Calculated properties

[HSE06 hybrid DFT] Sn3PdSr in I4mm: E_form = -0.63 eV atom⁻¹
[r2SCAN meta-GGA] Cd7SeTe6 in R3m: E_form = -0.59 eV atom⁻¹
[rMS-RPBEl] aluminum monoxycarbide in I-42d: E_form = -1.21 eV atom⁻¹
[HSE06 hybrid DFT] VTiC in I-42d: E_form = -0.68 eV atom⁻¹
[GGA-PBEsol] antiperovskite PdCo3N: E_form = -0.06 eV atom⁻¹
[rSCAN] PbSnS2 in R-3m (remark: doubtful: it includes the strain energy of another functional's geometry): E_form = -0.55 eV atom⁻¹
[PET-OMat-S (machine-learned potential)] LaAu2Ga2 in I4/mmm: E_form = -0.68 eV atom⁻¹
[SevenNet-0 (machine-learned potential)] RhYSe in F-43m: E_form = -0.94 eV atom⁻¹